Computed values

GdLu(PO4)2 (space group I-4m2) was studied in r²SCAN, where its splitting between the lowest CB and the next like-spin CB equals 0.00 eV, its energy separation to the opposite-spin conduction band minimum equals 1.29 eV, its effective mass (holes) equals 3.4 m₀, its hole DOS effective mass equals 4.6 m₀, its valence band effective density of states Nv at room temperature equals 2.5e+20 per cm³ and its VB1–VB2 splitting in the spin channel of the VBM equals 0.00 eV.
Within r²SCAN, GdAlO3 (gadolinium aluminum oxide) (space group R-3c, no. 167) is found to have a splitting between the lowest CB and the next like-spin CB of 0.00 eV, an effective mass (holes) of 1.7 m₀, a hole DOS effective mass of 3.7 m₀, a valence band effective density of states Nv at room temperature of 1.8e+20 per cm³ and a VB1–VB2 splitting in the spin channel of the VBM of 0.20 eV.
GdHBrF (space group R-3m, no. 166) was studied in r2SCAN+rVV10, where its splitting between the lowest CB and the next like-spin CB equals 0.00 eV, its effective mass (holes) equals 2.0 m₀, its hole DOS effective mass equals 2.6 m₀, its valence band effective density of states Nv at room temperature equals 1.1e+20 per cm³ and its VB1–VB2 splitting in the spin channel of the VBM equals 0.27 eV.
Within r²SCAN, NaCaGdF6 (space group P3) is found to have a splitting between the lowest CB and the next like-spin CB of 0.02 eV, an effective mass (holes) of 16 m₀, a hole DOS effective mass of 20 m₀, a valence band effective density of states Nv at room temperature of 2.3e+21 per cm³ and a VB1–VB2 splitting in the spin channel of the VBM of 0.02 eV.
Within r²SCAN, KRuF6 (potassium ruthenium fluoride) (space group R-3m, no. 166) is found to have a splitting between the lowest CB and the next like-spin CB of 0.00 eV, a hole DOS effective mass of 49 m₀, a valence band effective density of states Nv at room temperature of 8.7e+21 per cm³ and a VB1–VB2 splitting in the spin channel of the VBM of 0.00 eV.
CeCrSbO6 (space group P-31c) was studied in r2SCAN+U, where its splitting between the lowest CB and the next like-spin CB equals 0.00 eV, its effective mass (holes) equals 6.0 m₀, its hole DOS effective mass equals 5.9 m₀, its valence band effective density of states Nv at room temperature equals 3.6e+20 per cm³ and its VB1–VB2 splitting in the spin channel of the VBM equals 0.00 eV.
NaGd(SO4)2·H2O (space group P3_221, no. 154) was studied in r²SCAN, where its splitting between the lowest CB and the next like-spin CB equals 0.00 eV, its energy separation to the opposite-spin conduction band minimum equals 1.90 eV, its effective mass (holes) equals 11 m₀, its hole DOS effective mass equals 13 m₀, its valence band effective density of states Nv at room temperature equals 1.2e+21 per cm³ and its VB1–VB2 splitting in the spin channel of the VBM equals 0.00 eV.
Within r2SCAN+U, KBaFeF6 (space group P312) is found to have a splitting between the lowest CB and the next like-spin CB of 0.00 eV, a hole DOS effective mass of 32 m₀, a valence band effective density of states Nv at room temperature of 4.5e+21 per cm³ and a VB1–VB2 splitting in the spin channel of the VBM of 0.00 eV.
Within r²SCAN, LiEuF4 (lithium europium fluoride) (space group I4_1/a, no. 88) is found to have a splitting between the lowest CB and the next like-spin CB of 3.74 eV and a VB1–VB2 splitting in the spin channel of the VBM of 0.00 eV.
Within r²SCAN, Gd2(BO3)F3 (space group P21/c) is found to have a splitting between the lowest CB and the next like-spin CB of 0.00 eV, an effective mass (holes) of 7.7 m₀, a hole DOS effective mass of 8.0 m₀, a valence band effective density of states Nv at room temperature of 5.7e+20 per cm³ and a VB1–VB2 splitting in the spin channel of the VBM of 0.02 eV.
SrGd2F8 (strontium gadolinium fluoride) (space group C2/m, no. 12) was studied in r²SCAN, where its splitting between the lowest CB and the next like-spin CB equals 0.00 eV, its effective mass (holes) equals 5.9 m₀, its hole DOS effective mass equals 6.6 m₀, its valence band effective density of states Nv at room temperature equals 4.3e+20 per cm³ and its VB1–VB2 splitting in the spin channel of the VBM equals 0.09 eV.